First-principles data

O vacancy near the amorphous SiO₂/β-Ga₂O₃(2̄01) interface, 1.7 Å into the β-Ga2O3 from interface 1, total charge 0, reaction: the O vacancy + H2 → 2 H on its cations; r2SCAN+rVV10 (remark: one path at one site in one model; the start was held apart, and is no minimum; not checked against measurements); energy of the initial state relative to the neutral site alone and H2 in the gas: 1.18 eV